Computed values

[HSE06-D3(BJ)//r2SCAN+rVV10 with a CCSD(T) cluster correction] amorphous SiO2 with 2.1 OSiMe3 and 2.1 OH per nm², etch step (*O)3Si(OSi(CH3)3) + H2O(g) → (*O)2Si(OH)(OSi(CH3)3) + *OH (H2O breaking the Si-O back bond), at the Si that starts bonded to O at 1.59, O at 1.61, O at 1.65 and O at 1.65 Å, whose 1.65 Å bond breaks, 1.45 nm² cell (remark: not checked against measurements; one patch of a glass that a learned potential made; one site of one small amorphous model): ΔE_ads prior to reaction (< 0 when bound) = -0.31 eV, ΔE (separated reactants → product) = -0.99 eV